Calculated properties

According to HSE03, a two-dimensional structure of SSe₅Sn₃ (remark: doubtful) has an ionization energy of 6.61 eV.
According to DFT (PBEsol), Y6ScGaN8 [C2/m] has a calculated min. direct gap of 0.559 eV.
According to DFT (r2SCAN), InGa4Sb5 [I-4] has a volume of 29.9 Å^3/atom.
At the DFT (PBE) level, B2 PtAl [Pm-3m] (+1.5% biaxial strain in the (001) plane) shows a theoretical density of 12.49 g cm⁻³, a nearest-neighbor distance averaged over all atoms of 2.678 Å, a min. Pt–1NN distance of 2.678 Å, a distance from platinum to the furthest atom in its first coordination sphere of 2.678 Å and an ε⊥ (normal to the (001) plane) of -2.810 %. Experiment gives unstrained PtAl (P213) a density of 12.8 g/cm³ (X-ray).
At the HSE06@PBE level, MgO₆Zn₅ [P3m1] shows a calculated Eg of 2.82 eV.
According to DFT (PBEsol), layered LiNiO₂ [R3̄m] (at the lattice parameters of LiMoO₂) has a nearest-neighbor distance averaged over all atoms of 2.019 Å and an avg. NN distance at the Ni site (6 neighbors) of 1.952 Å.
At the DFT (PBE) level, AsGePt [F4̄3m] shows a volume of 19.1 Å^3/atom.
According to PBE0@PBE, AlLuO₃ [P3m1] has a calculated Eg of 5.71 eV.
According to DFT (LDA), CuIr [P6̄m2] (-0.75% strain applied along the [11̄00] axis) has an average DOS within approximately ±0.2 eV of the Fermi level of 1.186 states/eV per atom and a mean Fermi velocity ⟨vF⟩ of 3.047 10⁵ m/s.
At the DFT (r2SCAN) level, W2NbCrN4 [P3m1] (+1% biaxial strain in the (0001) plane) (remark: doubtful) shows a strain energy of 4.539 meV per atom.
According to SCAN, NaO₈Ta₃ [Pmmn] (-2.4% strain applied along the [010] axis) has a calculated min. direct gap of 3.580 eV.
At the DFT (PBEsol) level, GaInPSb [Pmm2] shows a G_Hill of 30.06 GPa and an isotropic Young's modulus in the Voigt–Reuss–Hill (VRH) scheme of 76.80 GPa.